First-principles data

Within HSE06 ΔSCF, an O atom (bonded to 1 Ga at 1.88 Å, 2 Zn at 1.95 to 2.05 Å and 1 In at 2.31 Å; 5.3 Å from the defect's centre; 6.9 Å into the amorphous In3GaZn2O8 from the interface) at an O vacancy with added 2 F (charge 0; 6.6 Å into the amorphous In3GaZn2O8 from the interface) in a stack of amorphous Al2O3 on an amorphous In3GaZn2O8 substrate (remark: atoms' shifts narrowly missed their lab check; one small model of the interface; includes a wider rearrangement of the stack) is found to have a core-level O 1s binding-energy shift (relative to the mean line inside the amorphous In3GaZn2O8 without the defect) of 1.18 eV. Within LC-ωPBE-D3(BJ)/SMD//B3LYP-D4, the aqueous cleavage of the Si-C bond of SiF3-CH3 (a cluster model of a low-k organosilicate) by acid hydrolysis with H3O⁺ (2 further explicit waters, etchant at 1 mol/L, associative path) (remark: this method missed its lab check; probably too high, as the hydronium must stay beside the bond) is found to have a Gibbs energy of the reactant complex relative to the separated reactants (25 °C) of 37.8 kJ/mol, a Gibbs energy of the intermediate relative to the separated reactants (adduct, 25 °C) of 70.7 kJ/mol, a Gibbs energy of the second transition state relative to the separated reactants (Si-O forms, Si-C breaks and 2 H transfers, 25 °C) of 182.4 kJ/mol and a Gibbs energy of the product complex relative to the separated reactants (25 °C) of -15.9 kJ/mol.